Calculated properties

HSE06 with PBEsol spin-orbit shift predicts that Cu2O, doped with 10^17.41 cm⁻³ Li and 10^20.3 cm⁻³ Ag, grown at 1100 °C with anion share 1 and 10^0 bar of hydrogen, annealed at 490 °C (remark: hydrogen from H2 or its compound with the anion, whichever gives it the lower chemical potential) has an acceptor ionisation energy of 0.145 eV.
VASP (PBEsol with hybrid band edges) gives c-GaN with 10^15 cm⁻³ of Mg incorporated during growth (1000 °C, anion share 1, 10^0 bar hydrogen) and a subsequent anneal at 1000 °C (remark: hydrogen from H2 or its compound with the anion, whichever gives it the lower chemical potential) an acceptor ionisation energy of 0.127 eV.
VASP (PBEsol with hybrid band edges) gives Cu2O, doped with 10^19.6 cm⁻³ Li, grown at 900 °C with anion share 0.65 an acceptor ionisation energy of 0.145 eV, a compensating charge density (log10 of the value in cm⁻³) of 19.18, a log10 of the solubility limit in cm⁻³ of 21.02 and a chemical potential excess over saturation of -0.330 eV.
HSE06 with PBEsol spin-orbit shift predicts that a crystal of WS2 grown at anion share 0.8 and a temperature of 1100 °C, with niobium doping of 10^20.7 per cm³ has an acceptor ionisation energy of 0.177 eV.
HSE06 defect energies gives a crystal of GaSe grown at anion share 1 and a temperature of 600 °C, with cadmium doping of 10^17.5 per cm³ an acceptor ionisation energy of 0.256 eV.
VASP (PBEsol) gives nitrogen-doped CuGaSe2 with a dopant concentration of 10^19 cm⁻³, grown at 850 °C and a hydrogen partial pressure of 10^0 bar with anion and copper shares of 1 and 1 respectively an acceptor ionisation energy of 0.0408 eV and a compensating charge density (log10 of the value in cm⁻³) of 19.69.
VASP (PBEsol) predicts that GeO2, doped with 10^15.5 cm⁻³ N, grown at 750 °C with anion share 1 has an acceptor ionisation energy of 0.883 eV.
HSE (25% exact exchange in Si, 33% in Ge) predicts that SiGe:Ga (20% Ge, N_Ga = 10^20 cm⁻³, T_growth = 900 °C) has an acceptor ionisation energy of 0.0430 eV.